Compound, Case, Theory, Remark, Infrared intensity per cell for polarization perpendicular to the surface [km/mol]
a-SiO₂ (4.1 OH/nm²), "band of the bend of OH bonded to Si (the lower in wavenumber of 2 such; 2 modes per cell) at the reacting site after the step O-H* + SiMe3(OEt) → O-SiMe2(OEt)* + CH4, 1.5 nm² per periodic cell", PBEsol, "not checked against measurements; one small patch, and a learned potential made the glass; the product may have lower forms", 33
β-Si3N4(0001) with 6.0 NH2 and 6.0 NH per nm², "band of the rock of SiH3 bonded to N (mixed with the bend of NH bonded to two Si; one mode per cell) at the reacting site after the step N-H* + SiH3(NiPr2) → N-SiH3* + HNiPr2, 1.5 nm² cell", PBEsol, not checked against measurements; the product may have lower forms, 0.0
a-InGaZnO₄ (6.9 OH/nm²), "band of the O-Zn stretch of Zn bonded to two O (mixed with the In-O stretch of O bonded to Ga, In and Zn; one mode per cell) at the reacting site after the step O-H* + O-ZnEt* → (O)2Zn* + C2H6 (earlier: ZnEt2 binds at O-H and loses Et as C2H6), 1.2 nm² per periodic cell", r2SCAN+rVV10, "not checked against measurements; one small patch, and a learned potential made the glass; the product may have lower forms", 28
hydroxylated α-Al₂O₃(0001) slab bearing 15.3 bridging OH per square nanometer of surface, "band of the rock of SiH2 bonded to Cl and O (mixed with the antisymmetric Al-O stretch of O bonded to two Al and Si; one mode per cell) at the reacting site after the step O-H* + SiH2Cl2 → O-SiH2Cl* + HCl, 1.4 nm² per periodic cell", r2SCAN+rVV10, not checked against measurements; the product may have lower forms, 1.8
clean Si(001)-2×1, "band of the rock of AsH2 bonded to Si (one mode per cell) at the reacting site after the step AsH3(g) → AsH2* + H* (at the two atoms of one dimer (bare Si and bare Ge)), 2.4 nm² cell", r2SCAN+rVV10, not checked against measurements; the product may have lower forms, 2.0